1. orthorhombic LaNi5Zn7 [Imm2, No. 44]: DFT-r2SCAN modulus of elasticity in shear 44 GPa, Young's modulus E 119 GPa
2. (001)-oriented orthorhombic Fe4Ni5Zn surface [Pmmm, No. 47]: DFT-r2SCAN r²SCAN ΔE_ads(O) -0.25 eV, r²SCAN ΔE_ads(C) 1.92 eV, carbon adsorption energy minus oxygen adsorption energy with the r2SCAN meta-GGA functional 2.17 eV
3. WC-type HfS [P-6m2]: DFT-r2SCAN elongation of the equilibrium crystal shape 1, Wulff shape flatness 1.068, area fraction of the dominant facet family in the Wulff shape 34 %, weighted surface energy of the Wulff shape 1.76 J m⁻², ΔEf (5 nm particle) -1.453 eV/atom, sphericity of the equilibrium crystal shape 0.96
4. tetragonal SrIrGa3 [I4mm, No. 107]: DFT-r2SCAN incompressibility 76 GPa